Computed values

gas-phase dissociative ionization e⁻ + InHMe2 → InMe2⁺ + H + 2 e⁻ by CCSD(T)//ωB97X-D3(BJ) (remark: not checked against measurements) => 0 K thermochemical threshold energy 8.87 eV
gas-phase ion-pair formation e⁻ + TeH(SiMe3) → Te(SiMe3)⁺ + H⁻ + e⁻ by CCSD(T)//ωB97X-D3(BJ) (remark: not checked against measurements) => 0 K thermochemical threshold energy 9.96 eV
gas-phase ion-pair formation e⁻ + SeHMe → SeH⁻ + CH3⁺ + e⁻ by ωB97M-V//ωB97X-D3(BJ) (remark: not checked against measurements) => 0 K thermochemical threshold energy 10.28 eV
the gas-phase dissociative electron attachment e⁻ + MoFCl3 → MoFCl2⁻ + Cl by r2SCAN-D4//ωB97X-D3(BJ) (remark: not checked against measurements) => 0 K thermochemical threshold energy 1.63 eV
gas-phase ion-pair formation e⁻ + Et2S → CH3CHSCH2CH3⁺ + H⁻ + e⁻, parent molecule: diethyl sulfide by PBE0-D3(BJ)//ωB97X-D3(BJ) (remark: not checked against measurements) => 0 K thermochemical threshold energy 9.52 eV
gas-phase DEA reaction MnOCl2 + e⁻ → MnOCl + Cl⁻ by r2SCAN-D4//ωB97X-D3(BJ) (remark: not checked against measurements) => 0 K thermochemical threshold energy -0.02 eV
e + MoCl5(NH2) → Cl + MoCl4(NH2)+ + 2e (dissociative ionization, gas phase) by PBE0-D3(BJ)//ωB97X-D3(BJ) (remark: not checked against measurements) => 0 K thermochemical threshold energy 10.06 eV
reaction (SiH3)2O(g) + e⁻ → SiH3⁺(g) + SiH3O(g) + 2e⁻ by r2SCAN-D4//ωB97X-D3(BJ) (remark: not checked against measurements) => 0 K thermochemical threshold energy 13.48 eV
gas-phase dissociative ionization e⁻ + InMe(Me-amd) → In(Me-amd)⁺ + CH3 + 2 e⁻, Me-amd: N,N'-dimethylacetamidinato by B2GP-PLYP-D3(BJ)//ωB97X-D3(BJ) (remark: not checked against measurements) => 0 K thermochemical threshold energy 7.86 eV
gas-phase dissociative electron attachment e⁻ + CH2FCH=CH2 → allyl⁻ + F, parent molecule: 3-fluoropropene, allyl: allyl radical by ωB97M-V//ωB97X-D3(BJ) (remark: not checked against measurements) => 0 K thermochemical threshold energy 3.68 eV
dissociative (e,2e) reaction of gas-phase RhBr leading to Br⁺ and atomic Rh by CCSD(T)//ωB97X-D3(BJ) (remark: not checked against measurements; includes a large, rough spin-orbit shift; a ground state's spin is unsure; an atom's spin-orbit lowering may be too small) => 0 K thermochemical threshold energy 14.70 eV
e + GaBr2 → Br + GaBr+ + 2e (dissociative ionization, gas phase) by r2SCAN-D4//ωB97X-D3(BJ) (remark: not checked against measurements) => 0 K thermochemical threshold energy 11.34 eV